* monoclinic Bi2InS4I (C2/m, #12), -3% biaxial strain in the (001) plane: GGA-PBEsol mean atomic volume 26 Å3/atom